Formula & Space group & System & Method & Density of states within about 0.2 eV of the Fermi level [states/eV per atom] \\
\hline
ordered Ge2.5Si1.5C & R3m, No. 160 & biaxially strained by +3% in the (0001) plane & GFN1-xTB (tight binding) & 0.085 \\